Compound & Space group & Method & Calculated band gap E_g [eV] \\
\hline
Zn4TeSeS2 & I-4 & HSE06 & 2.6 \\
barium trititanate & C2/c & HSE06 & 4.1 \\